Simulation summary

Zr4WMn5 (space group P4/mmm) / DFT-PBEsol / single-crystal elastic constant C13: 105.3 GPa / single-crystal elastic constant C33: 318.4 GPa / single-crystal elastic constant C44: 43.19 GPa / largest local magnetic moment (spin contribution): 0.874 μB / Poisson's ratio (Voigt–Reuss–Hill average): 0.343 / longitudinal sound speed in the polycrystalline material: 5.423 km/s
Hg2MgZnSe4 (space group Aem2) / PET-MAD-S 1.6 (machine-learned potential) / B0: 50 GPa
HfZr4CN4 (space group R3m), uniaxial strain ε = +0.5% along [1-100] / DFT-r2SCAN / average volume per atom: 12.2 Å^3/atom
MgGa2SiAs4 (space group C2) / LC-ωPBE (remark: doubtful: it includes the strain energy of another functional's geometry) / E − E(I-42m ordering): 29.65 meV atom⁻¹
Y3RuSn3Ge2 (space group P-62m), uniaxial strain ε = +1.5% along [1-100] / DFT-r2SCAN / unit-cell edge length a: 7.491 angstrom / cell length c: 4.216 angstrom / crystal density: 7.174 g cm⁻³ / mean NN distance: 2.873 angstrom / shortest Y–neighbor distance in the first coordination shell: 3.027 angstrom / longest Y bond length in the first coordination shell: 3.423 angstrom
Ag2Cu2TiS4 (space group I-42m) / DFT-r2SCAN / B0: 64 GPa
Be5STe4 (space group Imm2) / DFT-HSE06 / calculated lowest direct bandgap: 2.269 eV
Zr3TaSn2 (space group P-3m1) / PBEsol+SOC / DOS near EF (about ±0.2 eV): 0.656 states/eV per atom
Rh5Al3 (space group Cmmm), +2% (010) biaxial strain / HSE12 / calculated energy band gap: 0.00 eV
FeCu3 (space group I4/mmm) / DFT (LDA) / DOS near EF (about ±0.2 eV): 0.902 states/eV per atom / ⟨vF⟩: 2.645 10⁵ m/s / spin polarization near EF: -69.19 % / largest local magnetic moment (spin contribution): 2.559 μB
MgHg2Zn2S5 (space group C2221) / PET-OMat-S (machine-learned potential) / Voigt–Reuss–Hill shear modulus: 21.99 GPa / VRH Young's modulus: 58.58 GPa / Poisson's ratio (Voigt–Reuss–Hill average): 0.332 / longitudinal sound speed in the polycrystalline material: 4.138 km/s / polycrystalline shear wave velocity: 2.077 km/s / Debye temperature from elastic constants: 242.7 K
MgLi2SiS4 (space group I-42m) / r2SCAN-L / directionally averaged hole effective mass (harmonic mean): 1.556 m_e
Mn13Co2 (space group C2/m), at 7.5 GPa / DFT (LDA) / calculated energy band gap: 0.00 eV
ZnNi3S4 (space group P-43m) / DFT-r2SCAN / B0: 52 GPa
CdZn3GeO6 (space group R3m) / GW (G₀W₀@HSE06) / calculated energy band gap: 1.63 eV
Ti3Pt2NiSi3 (space group Imm2) / DFT-r2SCAN (remark: doubtful) / directionally averaged hole effective mass (harmonic mean): 1.129 m_e